Task: estimate the PET-MAD-S 1.6 (machine-learned potential) result for RhPt5Pd4 [P4/mmm, no. 123].
Answer: formation energy from the elements -0.1 eV atom⁻¹

Task: estimate the r²SCAN result for P substituting for C (site 2 of 5) in SnSi4C5 [Cm] (1 in 15).
Answer: a-axis length 10.61 angstrom, b lattice parameter 3.211 angstrom, lattice constant c 7.896 angstrom, avg. dopant–NN distance (4 neighbors) 2.247 angstrom and change in cell volume per atom 3.746 %

Q: What does LDA give for a thin (110)-oriented layer of PdCuZnAl (with a thickness of about 11 Å)?
A: The work function Φ is 4.8 eV.

Task: estimate the r²SCAN result for Ge10SnSi3C2 [Cm, no. 8].
Answer: mean atomic volume 20 Å3/atom

Task: estimate the HSE12 result for a thin (110)-oriented layer of Cs2In2As2S (film thickness ~12 Å, plane indexed on the ordered lattice, K replacing the outermost Cs atoms).
Answer: ionization potential 4.3 eV

Q: What does PET-MAD-S 1.6 (machine-learned potential) give for Ba3CaSe4 [Cmmm, no. 65]?
A: The Voigt–Reuss–Hill shear modulus is 26.24 GPa, the Young's modulus (Voigt–Reuss–Hill average) is 65.09 GPa, the VRH Poisson's ratio is 0.240, the polycrystalline longitudinal sound velocity is 4.041 km/s, the polycrystalline transverse sound velocity is 2.362 km/s and the Debye temperature from elastic wave velocities is 241.0 K.

Q: What does HSE03 give for a Nb3Ge2(1 0 0) slab [P4/mbm, no. 127] (13.6 Å slab) (remark: doubtful: it includes the strain energy of another functional's geometry)?
A: The γ_surf is 2.3 J m⁻².

Task: estimate the LDA result for a neutral Ge vacancy (site 2 of 2) in Si2CGe [Pmc21] (32-atom cell).
Answer: N(E) within ~0.4 eV of E_F 0.127 states/eV per atom